## CsCuS4 (P212121), (001) surface, ending in Cs over S, from the bulk band edges
r²SCAN+rVV10 results
conduction band minimum below the vacuum level: 1.92 eV

## TeSe (P1), P on Se's site, site 1a at 0.73 0.77 0.84
r²SCAN+rVV10 with HSE06 band edges results
remark: further charges may be stable
trap level Et − Ev (+/−): 0.08 eV
trap depth Ec − Et (+/−): 0.94 eV

## Na2PdP2O7 (C2/c, #15), point defect Cl_O, Wyckoff position 8f (0.19, 0.48, 0.39), at the chemical potential limit most favorable to the defect
r²SCAN with HSE06 band edges results
remark: further charges may be stable
formation energy E_f of the defect with charge +1 for a Fermi level at the top of the valence band: 1.07 eV
formation energy E_f of the defect with charge 0 for a Fermi level at the top of the valence band: 3.23 eV

## Sr2Au3InGe4 (P-4m2), (001) surface, ending in half a plane of Ge over Sr and, on the other side, ending in half a plane of Ge over AuIn
r2SCAN meta-GGA results
γ_avg: 1.05 J/m²
mean direction-averaged surface stress (tensile positive): 0.1 N/m